## AlAsP2Sb2 (space group P-3m1)
DFT-PBEsol results
lowest zone-center optical phonon frequency (negative if imaginary): 29.46 cm⁻¹